## 3C-SiC, defect pair of antisite C on the Si sublattice and substitutional P on the Si site, 3C polytype, charge +1, Cs symmetry, local vibrational mode: the highest of 6, mostly of atoms other than the defect's C and P, in a phonon gap
DFT (r2SCAN) results
remark: its lab check passed, but had no case like this
harmonic frequency shift on substituting ¹³C for ¹²C at a neighbouring site 1.69 Å from the defect C atom: -5.1 cm⁻¹

## β-Si3N4(0001) with 6.0 NH2 and 6.0 NH per nm², reaction N-W(NtBu)2(NMe2)* + NH3 + NH3 → N-W(NtBu)2(NH2)* + HNMe2 + NH3 (co-reactant's ligand exchange; following N-H* + W(NtBu)2(NMe2)2 → N-W(NtBu)2(NMe2)* + HNMe2; the grafted W is bonded to one NH of the surface), 1.50 nm² cell
r2SCAN+rVV10 results
remark: not checked against measurements
Eco-ads (both molecules, before reaction), negative if bound: -0.75 eV
reaction energy after byproduct desorption, relative to the separated reactants: 0.37 eV
reaction energy at the best site found, after byproduct desorption and relative to the separated reactants: 0.25 eV
reaction energy from isolated reactants to adsorbed products (before desorption): 0.24 eV
E_des, both gas-phase products: 0.13 eV

## interstitial hydrogen in amorphous indium hafnium oxide (In:Hf = 5:1), charge state q = -1, hydroxyl with r(O–Hf) = 2.19 Å, r(O–In) = 2.20, 2.46 Å and r(H···O) = 1.58 Å to the next O
DFT (r2SCAN) results
remark: a learned potential made the glass; this method's wavenumbers just missed their lab check
ω(O-H), harmonic stretch: 2805 cm⁻¹
interatomic distance of the O–H bond: 1.009 angstrom
H Bader charge: 0.63 e

## Re on W's site in amorphous W39Si23N38, mean over sites
DFT (r2SCAN) results
remark: not checked against measurements; a learned potential made the glass
substitution energy relative to bulk Re and bulk W: 0.32 eV

## clean Mo(100) surface after addition of 5.1 S/nm², recoil ejection of Mo from the surface, outward kick perpendicular to the surface on the Mo atom (9 Mo-Mo plus 2 Mo-S surface bonds, 1.06 Å below the top atom), 0.79 nm² supercell at 0 K, one trajectory after 7.681 eV recoil
r2SCAN molecular dynamics results
magnetization integrated over the atomic spheres of the Mo at 14.66 fs: 0.00 μB
magnetization integrated over the atomic spheres of the Mo at 27.67 fs: 2.29 μB
magnetization integrated over the atomic spheres of the Mo at 45.41 fs: 3.27 μB
magnetization integrated over the atomic spheres of the Mo at 65.81 fs: 3.78 μB
magnetization integrated over the atomic spheres of the Mo at 85.69 fs: 3.96 μB
magnetization integrated over the atomic spheres of the Mo at 115.42 fs: 4.14 μB

## amorphous oxide of Ga and Zn in the atomic ratio 1:5, Zn atom (bonded to 4 O; 3.54 Å from the defect) at interstitial H (charge -1; as H on metal; nearest metals Zn at 1.7 Å, Zn at 1.7 Å, Zn at 2.2 Å, Zn at 2.8 Å and Zn at 3.4 Å)
DFT (r2SCAN) results
remark: not checked against measurements; a learned potential made the glass; usually not the lowest form at this charge; without the cell's charged background, about 0.2 eV higher per unit of positive charge; with the core hole its sign may differ
Zn 1s XPS binding energy shift (initial-state approximation) referenced to the mean of all Zn sites in the defect-free film: -0.18 eV
Zn 1s binding energy shift in the initial-state approximation, relative to the same atom without the defect: -0.01 eV

## Si2Cl6 on the Si-terminated (110) surface of Mo3Si precovered with 5.2 I/nm², 1.35 nm² surface supercell
rev-vdW-DF2 results
remark: this method missed its lab check on clean surfaces
chemisorption or physisorption energy (negative if bound): -0.61 eV

## zinc-blende InP in F-43m, Mg on In's site next to N on P's site, charge -1, C3v symmetry, local vibrational mode: the highest of 4, mainly a stretch of Mg-N
DFT (r2SCAN) results
harmonic vibrational frequency: 456 cm⁻¹
vibrational wavenumber in the harmonic approximation using a cell with 64 sites and a single k point: 460 cm⁻¹
harmonic vibrational frequency with the defect's ¹⁴N replaced by ¹⁵N: 443 cm⁻¹
harmonic vibrational wavenumber after ²⁴Mg → ²⁶Mg substitution of the defect Mg atom: 453 cm⁻¹

## GaN, substitutional Au on the Ga site, charge -1, spin 1/2, about C3v symmetry, nucleus: N with 4 Ga at 1.96 Å, 3.2 Å from the atom with the most spin
PBEsol on HSE06 geometries results
¹⁴N isotropic hyperfine coupling constant: 9.92 MHz
nitrogen-14 anisotropic hyperfine parameter (A∥ − a)/2: 0.72 MHz
CQ(¹⁴N): 0.09 MHz
net spin within the atom's Voronoi cell: 0.020 electrons

## bixbyite In2O3, substitutional Co on the In site, In site type: 6 × O at mean 2.18 Å, spin polarization 4 μB at q = 0 and 3 μB at q = -1
DFT (r2SCAN) results
remark: the spin is unsure; a lower electronic state was found; the carrier changes its orbital on the way; a real capture probably passes through an excited state; one charge would lose its carrier to a band; from an extrapolated curve; such barriers missed their lab check, and real ones can be far lower
ΔEb for e⁻ capture (Marcus), initial charge state 0: 0.19 eV

## water-induced B-N bond scission in the B(NH2)2-NHB(NH2)2 model cluster for boron nitride, aqueous phase, in pure water, 3 extra waters treated explicitly, associative pathway other than the most favorable one found
PBE0-D3(BJ)/SMD//B3LYP-D4 results
remark: this method missed its lab check
overall free-energy barrier ΔG‡ (25 °C, largest climb from the reactants or any earlier minimum): 93.5 kJ mol⁻¹

## CH3OH* → CH2OH* + H* on Ru(0001) precovered with 2.0 CH2CHCHCH2/nm², 1.02 nm² surface supercell
harmonic transition-state theory on optB88-vdW//rev-vdW-DF2 results
remark: the same calculation in rev-vdW-DF2 missed its lab check on clean surfaces' barriers; any barrier to entering the layer is left out
log10 of the unblocked reaction probability per gas-surface encounter at 300 °C (no blocking by the layer): -4.6

## Co in P63/mmc, no. 194, hydrostatic tensile loading
DFT (PBEsol) results
remark: past the first instability in PBEsol
energy change ΔE from the unstrained state at 8% average linear strain: 342.1 meV per atom
energy change ΔE from the unstrained state at 10% average linear strain: 498.7 meV per atom
energy change ΔE from the unstrained state at 12% average linear strain: 671.2 meV per atom
energy change ΔE from the unstrained state at 14% average linear strain: 855.4 meV per atom
energy change ΔE from the unstrained state at 16% average linear strain: 1047.8 meV per atom
energy change ΔE from the unstrained state at 18% average linear strain: 1245.4 meV per atom

## substrate-free Hf0.5Zr0.5O2 film with a thickness of 6 cation layers, cut parallel to the (001) plane of the polar Pca21 crystal, polar axis c, Hf and Zr in alternate planes, 1×2 cell, with 2 × (OH⁻ added on the positive face and H⁺ added on the negative face), doped with 1 Ta for Hf and 1 N for O per 53 Å² cell, dopants in the outermost cation layer at the polarization's negative face
r2SCAN on r2SCAN+rVV10 geometries results
remark: the same calculation in r2SCAN+rVV10 missed its lab check
E_seg relative to the middle of the film (negative means favorable): -1.153 eV per Ta

## beta-Ga2O3 in C2/m, no. 12, defect pair of substitutional In on the Ga site and substitutional Li on the Ga site, charge -1, spin 1/2, on the Ga site with 4 O at a mean 1.84 Å and the Ga site with 6 O at a mean 2.00 Å, about C1 symmetry, nucleus: O with 2 Ga at 1.78 to 1.84 Å and 1 Li at 1.83 Å, 2.77 Å from the atom with the most spin
PBEsol on HSE06 geometries results
¹⁷O Fermi contact term: -10.2 MHz
¹⁷O anisotropic hfi parameter (A∥ − a)/2: -25.2 MHz
¹⁷O quadrupolar coupling constant CQ: -4.39 MHz
net spin within the atom's Voronoi cell: 0.166 electrons

## NO adsorbed on η2-CuAl(001) terminated by Al and Cu (axes b < c < a)
detailed balance with unit sticking on RPBE//rev-vdW-DF2 results
remark: the same calculation in rev-vdW-DF2 missed its lab check on binding energies
base-10 logarithm of the desorption rate constant in s⁻¹ at 200 °C: -1.6
base-10 logarithm of the desorption rate constant in s⁻¹ at 300 °C: 1.6
base-10 logarithm of the desorption rate constant in s⁻¹ at 400 °C: 3.9

## splitting of adsorbed SiI2 into adsorbed SiI and one iodine adatom on the silicon-terminated (10-11) plane of hexagonal MoSi2
r2SCAN+rVV10//rev-vdW-DF2 results
remark: the same calculation in rev-vdW-DF2 missed its lab check
Ea,app (from the gas-phase reactant): -2.86 eV

## Si(111) with a full monolayer of OH groups in on-top sites, band of the rock of CH3 bonded to Si (mixed with the antisymmetric Si-C stretch of CH3 bonded to Si; the 2nd highest in wavenumber of 3 such; 2 modes per cell) at the reacting site after the step O-H* + SiMe3(NMe2) → O-SiMe3* + HNMe2, 1.2 nm² supercell
rev-vdW-DF2 results
remark: not checked against measurements; an idealized termination; the product may have lower forms
IR band intensity per simulation cell (electric field along the surface normal): 0.8 km/mol

## a shorted capacitor of polar (Pca21) ZrO2 (001) between Cu(111) electrodes, 8 cation planes thick, fcc Cu strained to fit the film, abrupt single-domain model, polarization counted from cubic fluorite
LDA on r2SCAN+rVV10 geometries results
remark: the same calculation in HSE06 missed its lab check
n-type SBH (polarization into the interface): 2.18 eV
hole Schottky barrier height with polarization pointing toward the interface: 1.63 eV

## Al3V in I4/mmm, interstitial N next to a vacancy of V, D022 structure
DFT (r2SCAN) results
relaxation volume V_rel calculated with a supercell of 256 lattice sites: 3.0 Å^3
separation between the defect atom and its nearest Al neighbour: 1.92 angstrom
separation between the N defect and the vacancy center: 1.71 angstrom

## H2* + F* → HF* + H* on Rh(111) predosed to 11.9 F per nm², 1.01 nm² surface supercell
rev-vdW-DF2 results
remark: not checked against measurements; an adsorbed state may be short-lived
reaction energy relative to isolated adsorbed species, without coadsorbate interactions: -1.68 eV

## amorphous In-Ga-Zn oxide (In:Ga:Zn = 1:4:1), Ga atom (bonded to 5 O; 3.49 Å from the defect) at an O vacancy holding two H (charge 0; as two H on metals; the missing O was bonded to 3 Ga and 1 Zn; nearest metals Ga at 1.7 Å, Ga at 2.0 Å, Ga at 2.4 Å, Zn at 2.7 Å and Ga at 3.5 Å)
LAK on r2SCAN geometries results
remark: such values missed their lab check; a learned potential made the glass
⁷¹Ga quadrupole coupling C_Q (eQV_zz/h): 16.0 MHz

## reaction Hf(HN(CH3)2)(N(CH3)2)(NH2)* → Hf(N(CH3)2)(NH2)* + HN(CH3)2* on Hf/N-terminated HfN(100)
RPBE//rev-vdW-DF2 results
remark: the barrier may be too low, as DFT didn't follow the whole path
activation barrier relative to the adsorbed reactant: 0.55 eV

## Pca21-phase Hf0.5Zr0.5O2 with magnesium on 3.12% of its cation sites, 1.56% of its O sites vacant to compensate and a further 1.56% vacant without compensation, zero stress, single Zr16Hf15MgO62 SQS, homogeneous polarization switching via Pbcm, O ions crossing the cation planes
DFT (LDA) results
remark: the same calculation in r2SCAN+rVV10 missed its lab check; real films switch at far lower fields
intrinsic Ec from the steepest slope of the path (forward): 16.0 MV/cm
intrinsic switching field from the maximum slope of the energy path, backward: 15.3 MV/cm